DFT results

the hcp Ru(0001) / 12.3 C atoms per nm² / hcp Ru(0001) junction (listed from the bottom up, close-packed rows parallel) was studied in r²SCAN + Landauer transport (remark: this method missed its lab check on sharp joins of pure metals; an idealized interface), where its RA product equals 0.554 fΩ m², its ⟨R⟩, average electron reflection probability equals 48.5 % and its ballistic Landauer conductance per unit area equals 0.8746 ×10¹⁵ S/m².
Within LAK on r²SCAN geometries, an O atom (bonded to 4 In; 3.35 Å from the defect) at an O vacancy (charge 0; the missing O was bonded to 3 In and 1 Zn; nearest metals In at 1.8 Å, Zn at 2.4 Å, In at 2.6 Å, In at 2.7 Å and In at 3.0 Å) in amorphous indium-zinc oxide (5:1 In:Zn) (remark: such values missed their lab check; a learned potential made the glass; it may ionize in a larger cell) is found to have a ¹⁷O quadrupole coupling C_Q (eQV_zz/h) of -3.19 MHz.
A Ga atom (neighbours O at 1.81, 1.83, 1.84 and 1.86 Å; nearest metal Zn at 3.03 Å) in amorphous InGaZnO4 of low density (5.53 g/cm³) (defect-free, quenched sample 1) was studied in DFT (r2SCAN) (remark: not checked against measurements; a learned potential made the glass), where its Ga 1s binding energy shift without final-state effects, relative to the Ga average in the defect-free film equals -0.69 eV.
Within r²SCAN-D4//ωB97X-D3(BJ), the ScHCl + Cl⁺ + 2e⁻ channel in the electron ionization of gas-phase ScHCl2 (remark: not checked against measurements) is found to have a thermochemical onset at 0 K of 18.29 eV.
Within r²SCAN on r²SCAN+rVV10 geometries, an N atom (in C12H31N4W; bonded to 2 C and W) of reacted W(NtBu)2(NMe2)2 (turned into C12H31N4W (with H from the slab, on O)) on α-quartz SiO2(0001) with a geminal silanol surface concentration of 9.7 × 10¹⁴ cm⁻² (coverage 0.70 per nm²) (remark: other products may be lower) is found to have a ground-state partial charge on N from Bader analysis of -1.24 e, a Bader charge on N in the core-hole state, including the charge of the hole of -1.18 e and a number of electrons gained by the adsorbate on core-hole formation from Bader analysis, which overestimates the charge transfer of 0.09.
The reaction Si-H* + RuCpEt(CO)2 → Si-Ru(C5H5)(CO)2* + C2H6 (RuCpEt(CO)2 = dicarbonyl(cyclopentadienyl)(ethyl)ruthenium) on Si(100)-(2×1), with one H on each dimer atom (1.18 nm² cell, gas at 10 Pa) was studied in transition-state theory on rev-vdW-DF2//r²SCAN+rVV10 (remark: this method missed its lab check on sticking probabilities; a lower path may exist; with estimated vibrations), where its base-10 logarithm of the unimolecular rate constant from the adsorbed state in s⁻¹ at 250 °C equals -4.9.
Within r²SCAN+rVV10, the reaction Si-O + HCl → Si-Cl + H-O of one molecule with one Si-O bond in porous organosilicate glass (SiCOH) with two methyl groups to three Si (modelled as Si27C18O45H54) (at one 1.63 Å bond picked for a low transition state, with the attacked Si bonded to 3 O and 1 C, and the leaving O to 2 Si at an angle of 144° to the bond, at the transition state) (remark: the glass is a bond-switching model) is found to have an internuclear distance r between the attacked silicon and the leaving oxygen of 1.93 Å, a Si(attacked)–Cl(molecule) distance of 2.34 Å, an interatomic distance between the reacting molecule's Cl and the migrating H of 2.07 Å and a r(leaving O···transferred H) of 0.99 Å.
BH2N(CH3)2* dissociation to BHN(CH3)2* + H* at the (111) surface of molybdenum was studied in harmonic transition-state theory on optB88-vdW//rev-vdW-DF2 (remark: the same calculation in rev-vdW-DF2 missed its lab check on barriers), where its decadic logarithm of the forward rate coefficient in s⁻¹ at 200 °C equals 12.3, its decadic logarithm of the forward rate coefficient in s⁻¹ at 300 °C equals 12.5, its decadic logarithm of the forward rate coefficient in s⁻¹ at 400 °C equals 12.7, its log10 of the reverse rate coefficient in s⁻¹ per surface site at 300 °C, for unit coverages of the reacting species equals 9.4 and its log10 of the reactive sticking probability at 300 °C equals 0.0.